Computed values

Calculations on a C atom (bonded to 3 H and C) of intact adsorbed EtOH on hydroxyl-covered wurtzite-type ZnO(0001) bearing 5.6 bridge-bonded OH groups per square nanometer (coverage 0.92 per nm²) with PBEsol ΔSCF on r2SCAN+rVV10 geometries (remark: the slab has an unscreened polarization field; the slab's own field lowers the top's lines by roughly 0.2 eV against the substrate's; at best metastable, as a reacted form is lower; a bond of the surface opens) yield a C 1s BE (vs. E_vac of the adsorbate-free surface, one-point calibration to experiment) of 288.63 eV. Calculations on a neutral Cr atom interacting with a neutral Lu atom in vacuum (lowest electronic state found, positive if the Lu end is positive) with scalar-relativistic r2SCAN yield a net electric dipole at a pair distance of 2.2 Å of 0.73 D and a net electric dipole at a pair distance of 2.4 Å of 0.80 D. Calculations on a Cl substitutional in diamond (C) with HSE06 (remark: the host's gap may be too narrow) yield a transition level ε(+/2+) measured from the VBM of 1.41 eV, a transition level ε(+/2+) measured down from the CBM of 3.89 eV, a transition level ε(0/+) measured from the VBM of 2.57 eV, a transition level ε(0/+) measured down from the CBM of 2.73 eV, a transition level ε(-/0) measured from the VBM of 3.85 eV and a transition level ε(-/0) measured down from the CBM of 1.45 eV. With r²SCAN, we obtain for an O atom (bonded to 1 In and 2 Ga; 3.72 Å from the defect) at interstitial H (charge -1; as H on metal; nearest metals In at 1.9 Å, In at 2.1 Å, In at 3.0 Å, Zn at 3.3 Å and Ga at 3.6 Å) in amorphous multicomponent oxide with In, Ga and Zn cations in a mole ratio of 4:2:3 (remark: such values missed their lab check; a learned potential made the glass; usually not the lowest form at this charge) a C_Q (e²qQ/h) of ¹⁷O of 5.03 MHz and an electric-field-gradient (EFG) asymmetry η of 0.26. Calculations on gaseous FeH(CO)2 (name: dicarbonylhydridoiron) with B2GP-PLYP-D3(BJ)//ωB97X-D3(BJ) (remark: not checked against measurements; spin-contaminated) yield an anion vertical detachment energy of 1.88 eV. With rev-vdW-DF2, we obtain for cyclo[C(CH2CH2)CHCHCHCH]_ads → cyclo[C(CHCH2)CHCHCHCH]_ads + H_ads at the molybdenum (110) surface (remark: not checked against measurements) a reaction energy with each species adsorbed separately of -0.88 eV. Calculations on the gas-phase reaction CH3C(CH3)O → CH3CO + CH3 with r2SCAN-D4//PBE0-D3(BJ) yield a reaction enthalpy at 298 K of 326.3 kJ mol⁻¹. With ωB97M-V/SMD//B3LYP-D4, we obtain for the aqueous cleavage of the Si-O bond of Si(C2H5)(OH)2-OSiH3 (a cluster model of a low-k film or a silane's monolayer) by HF with H3O⁺ (3 further explicit waters, etchant at 1 mol/L, its parts already together, associative path) (remark: this method missed its lab check; the change with temperature is unreliable) a Gibbs free energy barrier at 80 °C (largest rise from the reactants or any preceding minimum) of 74.5 kJ mol⁻¹ and a log10 of the pseudo-first-order Eyring rate constant per bond in s⁻¹ at 80 °C and 1 mol/L preassociated etchant of 1.8. With r2SCAN+rVV10, we obtain for Pt(MeCp)Me3 adsorbed on β-Si3N4(0001) with 6.0 F and 6.0 NH per nm² (coverage 0.67 per nm², intact) a shortest nonbonded Pt···F distance between adsorbate Pt and surface F of 3.45 Å and a largest change in platinum-carbon bond length on adsorption of 0.020 Å. Calculations on As on Si's site next to a vacancy of Si in 4H-SiC (space group P63mc) (4H polytype, charge -2, spin 1/2, on the quasi-cubic site of Si and the quasi-cubic site of Si, about C1 symmetry, nucleus: Si with 4 C at 1.83 to 1.91 Å, 1.83 Å from the atom with the most spin) with PBEsol on HSE06 geometries yield a site spin magnetisation (Voronoi-cell integration) of 0.009 electrons. With DD-r2SCAN, we obtain for the complex formed by substitutional B on the Ga site and substitutional F on the N site in GaN (in its lowest form at each charge) (remark: its two charges lie on unlike sites or axes; not checked against measurements) a transition level ε(0/2+) measured from the VBM of 3.01 eV, a ∂(ε(+2/0) − E_VBM)/∂P of -9 meV/GPa and a pressure derivative of the (+2/0) level depth below the conduction-band minimum of 47 meV/GPa. Calculations on RuCp2 adsorbed on hydroxylated α-Al2O3(0001), with 15.3 bridging OH per nm² (coverage 0.73 per nm², intact) with r2SCAN+rVV10 (remark: not checked against measurements) yield an E_ads (negative for stable adsorption) of -0.83 eV.